DFT-r2SCAN predicts that Mn substituting for Ti at the coincidence interface of C54 TiSi2(001) with Ti-terminated TiN(111) (energetically preferred site, 1.38 nm² of interface per solute atom, supercell of 7:19 surface unit cells, rotated 4.2°, strain on TiN -3.1% and -3.6%, cell setting with a shortest and c longest) (remark: an idealized interface, with no sites tried inside the TiN; the host has moments that may be an artifact; the interface was relaxed in a higher electronic state) has a shortest Mn-Si distance from the solute of 2.36 Å, a shortest Mn-Ti distance from the solute of 2.87 Å, a Bader charge of the Mn solute of -0.06 e, a Hirshfeld-partitioned magnetic moment of solute Mn of 2.14 μB and a Voronoi volume VV of solute Mn of 13.7 Å^3.